First-principles data

PBEsol run on TiRh₅As (P4/mmm, No. 123) finished: density of states within about 0.4 eV of the Fermi level = 0.810 states/eV per atom
r2SCAN+SOC run on Mg3Y3PtPd2 (P-62m) finished: density of states within about 0.2 eV of the Fermi level = 0.683 states/eV per atom
PBEsol run on SrZnCl₄ (C2/c, No. 15) finished: calculated widest gap near the Fermi level = 4.406 eV, calculated gap between filled and empty levels = 4.406 eV
r2SCAN run on CaMgF₄, slab cut parallel to the (001) plane, around 8 Å in thickness, indices relative to the ordered structure's axes, outermost F exchanged for Br finished: calculated band gap = 5.19 eV
r2SCAN+SOC run on AgCu8 (R-3), (0001) surface, 6.3 Å film finished: density of states within about 0.2 eV of the Fermi level = 0.280 states/eV per atom
PBEsol run on RbAgO₂ (Pmmm, No. 47), O-site F (F(O)), 1-in-16 replacement finished: substitution energy = -1.31 eV
r2SCAN run on SnGe₂ (I4₁/amd, No. 141), (001) facet, 9.0 Å slab, dangling bonds saturated with H finished: surface energy relative to the bulk and H2 molecules = 0.496 J/m²
HSE06 run on ordered Cs₀.₅Na₀.₅C (Pbcm, No. 57), neutral C vacancy defect (Vac(C)) (5-fold site), 32-atom supercell, referenced to the pure elements (remark: doubtful: it includes the strain energy of another functional's geometry) finished: formation energy = 3.47 eV